Computed values

C10H13NO3 [P-1, no. 2]
functional: r2SCAN+rVV10
volume: 8.6 Å³/atom

CdCu2Te3O8Cl2 [P2/c, no. 13]
functional: r2SCAN+U+rVV10
volume: 16.4 Å³/atom

Sr3Au2Sn4 [C2/m]
functional: DFT-r2SCAN
volume: 28.8 Å³/atom

Ni4Cu2Si7 [C2/m]
functional: DFT-r2SCAN
volume: 13.0 Å³/atom

InCu4Ca [F-43m, no. 216]
functional: DFT-r2SCAN
volume: 15.5 Å³/atom

Mg5SrGe3 [Cmcm, no. 63]
functional: DFT-r2SCAN
volume: 23.0 Å³/atom

IrNb3N [Cmcm, no. 63]
functional: DFT-r2SCAN
volume: 14.7 Å³/atom

Sr2LaTi2O7 [Cm]
functional: r2SCAN+U
volume: 13.2 Å³/atom

Al5CuTe8 [P-42m, no. 111]
functional: r2SCAN+rVV10
volume: 30.1 Å³/atom

InAuTi2 [Pmmm, no. 47]
functional: DFT-r2SCAN
volume: 18.0 Å³/atom

VMoIr2 [P4/mmm]
functional: DFT-r2SCAN
volume: 14.2 Å³/atom

Mn2ZnCs3Cl9 [R3m, no. 160]
functional: r2SCAN+U+rVV10
volume: 26.8 Å³/atom

Ga9Fe2La [P6/mmm, no. 191]
functional: DFT-r2SCAN
volume: 17.2 Å³/atom

Mg5Ag6Ge [Immm]
functional: DFT-r2SCAN
volume: 17.9 Å³/atom

Ag2BAsS4 [Pmn2_1, no. 31]
functional: DFT-r2SCAN
volume: 19.6 Å³/atom

Pd12FeY3 [P4/mmm, no. 123]
functional: DFT-r2SCAN
volume: 16.5 Å³/atom

Au6BaSi2 [P4/mmm, no. 123]
functional: DFT-r2SCAN
volume: 19.7 Å³/atom

TiZnBi2O6 [I4mm, no. 107]
functional: DFT-r2SCAN
volume: 13.3 Å³/atom

Bi5LaCa2 [I4/mmm, no. 139]
functional: r2SCAN+rVV10
volume: 30.8 Å³/atom

Al2Y [Fd-3m, no. 227]
functional: DFT-r2SCAN
volume: 20.2 Å³/atom

Pd3NiTiHf2As4 [Pm, no. 6]
functional: DFT-r2SCAN
volume: 16.9 Å³/atom

MoNi2Pd [Pmmm]
functional: DFT-r2SCAN
volume: 12.8 Å³/atom

InMn3Cs4Cl12 [Im-3m, no. 229]
functional: r2SCAN+U+rVV10
volume: 27.5 Å³/atom

PtRu2 [P-3m1, no. 164]
functional: DFT-r2SCAN
volume: 14.2 Å³/atom